Simulation summary

amorphous InGaZnO4 of low density (4.75 g/cm³), In atom (neighbours O at 2.04, 2.09, 2.13, 2.19 and 2.22 Å; nearest metal Ga at 2.95 Å; 4.76 Å from the defect) at an O vacancy (charge +1; the missing O was bonded to 3 In; nearest metals In at 2.2 Å, In at 2.3 Å, In at 3.0 Å, Zn at 3.2 Å and In at 3.7 Å) | DFT (r2SCAN) (remark: a learned potential made the glass; this form is never the stable one in HSE06) | N_s↑ − N_s↓ in the atom's PAW sphere 0.007 electrons | on-site p spin magnetisation within the PAW radius 0.002 electrons | d contribution to the atomic spin moment inside the PAW sphere 0.000 electrons
a-In–Ga–Zn–O with cation ratio In:Ga:Zn = 1:2:1, H atom (neighbours Zn at 1.64 Å (which has 3 O), Zn at 1.73 Å (3 O); nearest O at 2.76 and 2.88 Å) at an O vacancy holding one H (charge 0; as H on metal; the missing O was bonded to 1 In and 2 Zn; nearest metals Zn at 1.8 Å, Zn at 1.8 Å, In at 2.6 Å, Ga at 3.3 Å and Ga at 3.7 Å) | DFT (r2SCAN) (remark: a learned potential made the glass; this form is never the stable one in HSE06) | N_s↑ − N_s↓ in the atom's PAW sphere 0.010 electrons